{"compound": "aluminium", "method": "DFT-r2SCAN", "lattice constant a [Å]": 3.988, "measured": "a = 4.05 Å"}
{"compound": "Ag₅Ge₂O₆", "space_group": "P-31m, No. 162", "system": "neutral V_Ag center (10-fold site), 39-atom cell, chemical potentials of the pure elements", "method": "DFT-PBEsol", "formation energy [eV]": -0.30}
{"compound": "CuNiCo6Al4", "space_group": "I4/mmm", "method": "DFT-r2SCAN", "remark": "doubtful", "formation energy [eV per atom]": -0.24}
{"compound": "In5GaP6", "space_group": "C2", "system": "(100) surface, 12.3 Å film", "method": "r2SCAN+D3(BJ)", "computed band gap [eV]": 1.55}
{"compound": "Ti₃CuGa₃", "space_group": "C2/m, No. 12", "system": "neutral V_Ti center (next to 3 Cu, 6 Ga and 4 Ti), supercell size: 42 atoms", "method": "DFT-HSE06", "density of states within about 0.4 eV of the Fermi level [states/eV per atom]": 0.499}
{"compound": "rock-salt scandium monosulphide", "system": "Mg_Sc center, on 1 of 16 sublattice sites", "method": "r2SCAN+SOC", "substitution energy [eV]": 1.08}
{"compound": "NiAs-type scandium monotelluride", "system": "Pb_Sc center, on 1 of 24 sublattice sites", "method": "AM05", "remark": "doubtful: it includes the strain energy of another functional's geometry", "substitution energy [eV]": 2.70}
{"compound": "BaPdAg₂In₄ (10-10) surface", "space_group": "R-3m, No. 166", "system": "slab thickness = 5.4 Å", "method": "HSEsol", "remark": "doubtful", "work function [eV]": 3.64}
{"compound": "HfZrO", "space_group": "P3m1, No. 156", "method": "DFT-HSE06", "computed band gap [eV]": 0.00}
{"compound": "HfNb₂Si₂", "system": "(100)-cut slab, ~10 Å thick, indexed on the ordered crystal's axes, outermost Nb replaced by Ti", "method": "DFT-HSE06", "computed band gap [eV]": 0.00}
{"compound": "HgAlSCl (11-20) surface", "space_group": "P3m1, No. 156", "system": "slab thickness = 3.6 Å", "method": "DFT-r2SCAN", "ionization energy [eV]": 5.29}
{"compound": "Mg₂SSe (100) surface", "space_group": "Pmmn, No. 59", "system": "slab thickness = 3.8 Å", "method": "DFT-r2SCAN", "surface energy [J/m²]": 0.65}